Calculations on C₈H₂₀AsLiO₄ (space group No. 15) (pressure: 9 GPa) with PBEsol+D3(BJ) yield a magnetic moment of 0.1 μB/atom.
Calculations on Nb10 Ta1 (space group No. 12) (+0.5% (001) biaxial strain) with r²SCAN yield a lattice constant a of 16.90 Å, a lattice constant b of 3.312 Å, a lattice constant c of 7.318 Å, a density of 9.300 g/cm³, a mean distance to the nearest neighbour of 2.839 Å and a shortest distance from Nb to its first shell of neighbours of 2.830 Å.